DFT results

Formula  Case  Theory  Remark  Result
In2O3 (Ia-3) with Ti on 6.25% of the In sites (1.9×10²¹ cm⁻³)  periodic array of neutral dopants, site beside 6 O, at the undoped r2SCAN lattice, site symmetry 2, no spin-orbit coupling  r2SCAN  not checked against measurements; another form is close in energy, and other methods may prefer it  penetration of the Fermi level into the conduction band 1.467 eV
InGaZnO4:Zr (R3m, 25% substitution on the Zn site, [Zr] = 3.1×10²¹ cm⁻³)  crystal with Ga and Zn in separate layers, periodic array of neutral dopants, at the undoped r2SCAN lattice, no spin-orbit coupling  TASK on r2SCAN geometries  not checked against measurements; the Fermi level is uncertain  penetration of the Fermi level into the conduction band 2.464 eV
Te-doped 3C-SiC (F-43m) with 3.7% of the C sites substituted (1.8×10²¹ cm⁻³)  periodic array of neutral dopants, at the undoped r2SCAN lattice, no spin-orbit coupling  HSE06 on r2SCAN geometries  not checked against measurements  Fermi level relative to the conduction band minimum of the undoped host at the same electron concentration with a jellium background 1.115 eV
2H-WS2 (P63/mmc) with Cl on 6.25% of the S sites (2.3×10²¹ cm⁻³)  bulk layered crystal, periodic array of neutral dopants, at the undoped r2SCAN+rVV10 lattice, no spin-orbit coupling  r2SCAN on r2SCAN+rVV10 geometries  not checked against measurements; the sampled k-points may miss some valleys  Fermi level relative to the conduction band minimum of the undoped host at the same electron concentration with a jellium background 0.271 eV
Fd-3m Ge_(1−x)Sb_x with x = 0.463% (2.0×10²⁰ substitutional Sb atoms per cm³)  periodic array of neutral dopants, at the undoped r2SCAN lattice, no spin-orbit coupling, conduction band edge taken at L  TASK on r2SCAN geometries  not checked against measurements; the sampled k-points may miss some valleys  Fermi level relative to the conduction band minimum of the undoped host at the same electron concentration with a jellium background 0.200 eV
P-4m2 Si3Ge containing P_Si substitutional defects at 7.5×10²⁰ cm⁻³ (2.08% of all Si sites)  ordered alloy, periodic array of neutral dopants, site beside 4 Si, at the undoped r2SCAN lattice, site symmetry -42m, no spin-orbit coupling  LAK on r2SCAN geometries  not checked against measurements; another form is close in energy, and other methods may prefer it; the sampled k-points may miss some valleys  penetration of the Fermi level into the conduction band 0.315 eV
bulk ZnO (P63mc) in which molybdenum occupies 2.78% of the zinc positions (impurity density 1.2×10²¹ cm⁻³)  periodic array of neutral dopants, at the undoped r2SCAN lattice, site symmetry 3m, no spin-orbit coupling  LAK on r2SCAN geometries  not checked against measurements  Fermi level relative to the conduction band minimum of the undoped host at the same electron concentration with a jellium background 1.653 eV
Fd-3m Ge_(1−x)As_x with x = 1.85% (8.1×10²⁰ substitutional As atoms per cm³)  periodic array of neutral dopants, at the undoped r2SCAN lattice, no spin-orbit coupling, conduction band edge taken at L  r2SCAN  not checked against measurements; the Fermi level is uncertain; the sampled k-points may miss some valleys  penetration of the Fermi level into the conduction band 0.462 eV